Simulation summary

| Compound | Symmetry | Theory | Result |
|---|---|---|---|
| KSrAu2Si2 | P-6m2, #187 | DFT (r2SCAN) | mass density 6.20 g cm⁻³; E_coh per atom 3.56 eV per atom; Fermi-level density of states 0.58 per eV per atom |
| Cs2MgBr4 | P21/c, #14 | HSEsol | theoretical electronic band gap 5.41 eV |
| K2NaAlP2 | Ibam, #72 | r²SCANh | formation enthalpy -0.72 eV per atom |
| SrGdAgS3 | C2/m | r²SCAN+rVV10 | V/N 23.6 Å³/atom |
| CaPtF6 | R-3 | hybrid DFT (HSE06) | theoretical electronic band gap 4.97 eV |
| KAuSn2Sb | I4mm, #107 | DFT (PBE) | mass density 6.65 g cm⁻³; signed distance to the hull of all other phases (positive above) 12 meV atom⁻¹; E_coh per atom 2.87 eV per atom; Fermi-level density of states 0.26 per eV per atom |
| KPdSn4 | I4/mcm, #140 | DFT (r2SCAN) | V/N 30.0 Å³/atom |
| CsBaBr3 | Pnma, #62 | DFT (r2SCAN) | theoretical E_g (direct) 4.93 eV |